{"compound": "N on Sb's site in free-standing monolayer antimonene (buckled honeycomb)", "method": "dielectric-dependent range-separated hybrid r²SCAN", "remark": "such values missed their lab check", "ε(+1/0) − Ev [eV]": -0.11, "Ec − ε(+1/0) [eV]": 2.64, "(+1/0) transition level referenced to vacuum [eV]": -5.74}
{"compound": "p(2×2)-O/Ir(111) (0.25 ML, fcc hollow)", "system": "C atom (in C9H15Pt; bonded to H, 2 C and Pt; one of 3 alike) of the adsorbed product of the step Pt(MeCp)Me3 → C9H15Pt* + H* (Pt(MeCp)Me3 dissociates at a C-H bond of the ring's methyl), 0.98 nm⁻² coverage", "method": "r²SCAN ΔSCF on r²SCAN+rVV10 geometries", "remark": "its lab check passed, but had no case like this; the product may have lower forms", "binding energy of the C 1s photoemission line (zero at the Fermi level, calibrated using one measured line) [eV]": 284.55}
{"compound": "amorphous SiO2 with a methylated surface, used as a model of SiOCH, having 2.8 Si-CH3 and 1.4 OH per square nanometer", "system": "reaction aniline → NHPh* + H* (by N-H scission, opening one of the surface's Si-O bonds), supercell area of 1.45 nm²", "method": "r²SCAN+rVV10", "remark": "not checked against measurements; one patch of a glass that a learned potential made; the slab may have a lower form", "ΔE_rxn (separated reactants → adsorbed products) [eV]": -0.54}
{"compound": "isolated Ta adatom on the clean p(2×2) buckled-dimer Si(100) surface", "method": "rev-vdW-DF2", "remark": "the same calculation in r2SCAN+rVV10 missed its lab check on barriers", "lowest hopping diffusion barrier [eV]": 2.169}
{"compound": "Ti(C6H6) adsorbed on Al-terminated γ-TiAl(110)", "method": "RPBE//rev-vdW-DF2", "remark": "the same calculation in rev-vdW-DF2 missed its lab check; may include the slab's own magnetism", "formation energy relative to Ti(s), CH4(g) and H2(g) [eV]": 6.00}
{"compound": "Pb-doped rutile TiO2 with 1 Pb replacing Ti and 1 O vacancy per 12 formula units", "system": "most stable configuration found, fully relaxed, Pm symmetry, ideal rutile axes, a ≤ b", "method": "PBEsol on r²SCAN+rVV10 geometries", "remark": "not checked against measurements; the rutile cell is partly reconstructed; the rutile cell can't hold a distortion that may lower it", "average oxygen Born charge along a [e]": -2.89, "mean Born charge of oxygen in the b direction [e]": -2.89, "average dynamical effective charge of oxygen in the c direction [e]": -3.41}
{"compound": "wurtzite AlN", "space_group": "P63mc", "system": "K migration by the interstitial mechanism, path: the lowest for long-range travel within one plane, charge +1", "method": "r2SCAN meta-GGA", "remark": "depends on the cell's size; a rival form or path lies close; not checked against measurements", "ΔVm (> 0 if the migration barrier rises under compression) [Å^3]": 4.3, "strain derivative of the migration barrier for biaxial strain in the (001) plane (tensile positive) [meV/%]": -275, "minimum strain derivative of the migration barrier over orientations, uniaxial stress along [100] (tensile strain positive) [meV/%]": -103, "(∂Em/∂ε)_max over orientations, uniaxial stress along [100], tension positive [meV/%]": -87}
{"compound": "p(2×1)-O/Mo(110) (0.5 ML, threefold hollow)", "system": "C atom (in CH3O3S; bonded to 3 H and S) of reacted MeSO3H (split into CH3O3S (on Mo) and H (on O)), 0.89 nm⁻² coverage", "method": "r²SCAN on r²SCAN+rVV10 geometries", "remark": "other products may be lower; the hole is probably overscreened in this small cell", "final-state partial charge on C from Bader analysis, including the charge of the core hole [e]": -1.18, "change in adsorbate Bader electron population from the ground state to the core-hole state (overestimates electron transfer)": 0.34}
{"compound": "gaseous ZrOF", "system": "name: fluorooxozirconium", "method": "ωB97M-V//ωB97X-D3(BJ)", "Zr 5s AO contribution to the ionized MO (vertical ionization) [%]": 61, "Zr 4d AO contribution to the ionized MO (vertical ionization) [%]": 28, "vacated-MO fraction outside the free atoms' occupied AO shells (vertical ionization) [%]": 9, "RMS radius of the orbital vacated by vertical ionization [Å]": 1.9}
{"compound": "a-Si3N4 surface bearing 4.3 NH2 groups and 4.3 NH groups per nm²", "system": "inhibitor layer of HCOOH (bound by HCOOH + NH2* → CHO2* + NH3), A = 1.16 nm², θ = 0.9 molecules nm⁻²", "method": "r²SCAN+rVV10", "remark": "one patch of a glass that a learned potential made; the slab has a lower form", "mean O–Si bond distance between adsorbate and surface [Å]": 1.72, "mean charge of a molecule's largest adsorbed fragment from Bader analysis [e]": -0.89, "change in the cell's dipole moment from the uninhibited surface (positive if its positive end points outward) [e Å]": -0.14}
{"compound": "amorphous InGaZnO4 (cooled at 3 K/ps)", "system": "Ga atom (bonded to 4 O; 2.94 Å from the defect) at interstitial H (charge +1; as a hydroxyl; nearest metals Zn at 2.4 Å, In at 2.6 Å, In at 2.7 Å, In at 2.8 Å and In at 2.8 Å)", "method": "HSE06 on r²SCAN geometries", "remark": "such values missed their lab check; a learned potential made the glass", "gallium-71 quadrupolar coupling C_Q [MHz]": -10.4}
{"compound": "the gas-phase dissociative electron attachment e⁻ + PCl2(NEt2) → PCl2 + NEt2⁻", "method": "B2GP-PLYP-D3(BJ)//ωB97X-D3(BJ)", "remark": "not checked against measurements", "thermochemical onset at 0 K [eV]": 2.42}